Calculated properties

[LDA] AlB₂N₂P (P3m1) (remark: doubtful: it includes the strain energy of another functional's geometry): E_form = -0.85 eV/atom